crystal & space group & functional & remark & phonon-limited electron MFP at 300 K [nm] & phonon contribution to the electrical resistivity at 300 K [μΩ cm] \\
\hline
MnGaGe & #129 & phonons alone in PBEsol, with the spins held in order, at 300 K & relaxed again to a volume 8% smaller than its try's & 2.1 & 87.84 \\